Simulation summary

formula; symmetry; case; method; cleavage energy E_cl [J/m2]
monoclinic CaCdI4; P2/m, monoclinic; sheet, 3 layers; PET-MAD-S 1.6+D3(BJ) (machine-learned potential); 0.20
monoclinic W2MoS3Se3; Cm, monoclinic; sheet, 1 layer; MACE-MPA-0+D3(BJ) (machine-learned potential); 0.51
orthorhombic Sb2Se3; Pnma, orthorhombic; sheet, 1 layer; PBE+D3(BJ); 0.55
monoclinic Hf2S2SeTe; Pm, monoclinic; sheet, 1 layer; r²SCAN+D3(BJ); 0.32